DFT results

Calculations on the reaction N-H* + RuO4 → N* and (RuO4·H)* on NH-terminated TiN(111) (a full NH monolayer on the sites of the next N layer) (0.93 nm² supercell) with RPBE//r2SCAN+rVV10 (remark: r2SCAN+rVV10 missed its lab check on barriers; a structure isn't fully relaxed; includes a rearrangement of the surface) yield an activation energy E_a referenced to the adsorbed state of 0.53 eV.
With rev-vdW-DF2//r2SCAN+rVV10, we obtain for the reaction N-Hf(NEtMe)3* + NH3 → N-Hf(NH2)(NEtMe)2* + HNEtMe (co-reactant's ligand exchange; following N-H* + Hf(NEtMe)4 → N-Hf(NEtMe)3* + HNEtMe; the grafted Hf is bonded to one NH and one NH2 of the surface) on β-Si3N4(0001) terminated with 6.0 NH2 and 6.0 NH groups per nm² (1.50 nm² surface cell) (remark: r2SCAN+rVV10 missed its lab check on barriers) an E_a (relative to the adsorbed state) of 0.95 eV, an apparent activation energy (TS relative to the separated reactants) of 0.32 eV and an E_b,rev referenced to the adsorbed products of 0.26 eV.